As measured, unstrained MnAu2 (tetragonal, I4/mmm) has a saturation moment per atom of 1.13 μB (in a saturating field, field-induced ferromagnetic state, fields up to 300 kOe, pulsed-field magnetization). MnAu₂ (I4/mmm) ((001)-plane biaxial strain: +3%, cell clamped out of plane) was studied in PBEsol, where its magnetic moment equals 1.36 μB/atom. Within PET-OMAD-S (machine-learned potential), WMoO₆ (Imma) is found to have an atomic volume of 14.0 Å^3/atom. Within LDA, Sc₃AlN₄ (R3̄m) (under uniaxial strain of -0.5% in the [112̄0] direction) is found to have an atomic volume of 10.2 Å^3/atom. Within PBE0@PBE, YGe₂TaO₆ (Fm3̄m) is found to have a calculated VBM–CBM gap of 3.42 eV. Ca₃MnCr₂O₈ (P2₁) was studied in PBE+U, where its maximum local spin moment equals 3.230 Bohr magnetons. Within WC, a two-dimensional structure of CdI₂ (under an in-plane biaxial strain of -2%) is found to have a hole effective mass (harmonic mean over directions) of 0.642 m₀. Within WC, TlNaI₂ (P4/mmm) is found to have a calculated direct band gap of 2.321 eV. Within PBE+D3(BJ), As2Sr2CaCu2O8 (I4/mmm) is found to have a D_calc of 5.123 g/cc, a mean NN distance of 2.051 angstrom, a cell length a of 3.714 angstrom, a lattice parameter c of 29.15 angstrom and an average distance from the As site to its first coordination shell of 1.730 angstrom.